Simulation summary

TaNi4Be (#129), (113) facet
functional: RPBE
Ead of H using RPBE: -0.58 eV
Ead of N using RPBE: -0.68 eV
DFT-RPBE ΔΔE_ads(H − N): 0.10 eV